DFT results

crystal & case & theory & remark & result \\
\hline
bare Cu(111) surface & surface Cu atom (bonded to 9 Cu, and to Hf of the adsorbate; level with the adsorbate-free surface's top heavy atom; one of 2 alike) beside intact adsorbed Hf(OtBu)4, surface coverage 0.67 nm⁻² & r2SCAN ΔSCF on r2SCAN+rVV10 geometries & its lab check passed, but had no case like this & Cu 2p3/2 BE (vs. E$_{F}$, one-point calibration to experiment) 932.77 eV; Cu 2p3/2 core-level shift with respect to the substrate line -0.03 eV; Cu 2p3/2 core-level shift excluding final-state screening, relative to the same line of the substrate -0.08 eV; ΔBE_final(Cu 2p3/2) vs. substrate peak 0.05 eV \\
bare Cu$_{2}$O (111) substrate & surface Cu atom (bonded to O, and to I of the adsorbate; 0.6 Å below the adsorbate-free surface's top heavy atom; one of 2 alike) beside reacted SiH2I2 (split into H2ISi (on Cu and O) and I (on Cu)), surface coverage 0.81 nm⁻² & HSE06 ΔSCF on r2SCAN+rVV10 geometries & its lab check passed, but had no case like this; another termination may be more stable; the surface is metastable, as it has a lower form; includes a rearrangement of the slab; its calibration, in a metal, may not carry over; other products may be lower; less sure for a transition metal in a compound & Cu 2p3/2 binding energy (referenced to the vacuum level of the adsorbate-free surface, calibrated to one measured line) 937.91 eV \\